Simulation summary

## tetragonal HoPaO₄ in P4/mmm
r2SCAN results
E_f: -4.0 eV/atom

## Ir in C2/m
r2SCAN results
E_f: 0.1 eV/atom

## Na3Ca2NbO6 in Fddd
PBEsol results
E_f: -2.5 eV/atom

## Ta3Si in Pnma
r2SCAN results
E_f: -0.4 eV/atom
lab value: Ta3Si (P42/n): formation enthalpy = -154 kJ/mol (298 K)

## trigonal Cu₂Se in P3̄m1
PBEsol results
E_f: -0.1 eV/atom
lab value: Cu2Se (phase not stated): formation enthalpy = -14.5 kcal/mol

## cubic ThCu₅ in F4̄3m
r2SCAN results
E_f: -0.1 eV/atom

## orthorhombic Ir₂Ga₂Si in Pbcn
r2SCAN results
E_f: -0.5 eV/atom

## hexagonal Rb₃MgScHfO₆ in P6̄c2
r2SCAN+rVV10 results
E_f: -2.8 eV/atom

## ErRh3Si2 in P63/mmc
r2SCAN results
E_f: -1.1 eV/atom

## MnP-type MoAs in Pnma
r2SCAN+rVV10 results
E_f: -0.3 eV/atom

## cubic Li₃InV₂O₈ in P4₃32
r2SCAN results
E_f: -2.4 eV/atom

## triclinic K₂Mg[B₆O₇(OH)₆]₂·4H₂O in P1̄
r2SCAN results
E_f: -1.9 eV/atom

## GaTeI in P3m1
r2SCAN+D4 results
E_f: -0.5 eV/atom

## CsNb5W4Si18N36 in Amm2
r2SCAN results
E_f: -1.2 eV/atom

## orthorhombic BaNiAs₂ in Cmcm
r2SCAN results
E_f: -0.8 eV/atom

## orthorhombic Ba₂Sr₂Sn₃O₁₀ in Cmce
r2SCAN+rVV10 results
E_f: -2.6 eV/atom